Crystal  Case  Theory  Remark  Anion relaxation energy (E_relaxed − E_neutral geometry) [eV]
gaseous Cr(C6H6)(CO)2  name: (benzene)dicarbonylchromium  ωB97M-V//ωB97X-D3(BJ)  a ground state's spin is unsure; spin-contaminated  -0.19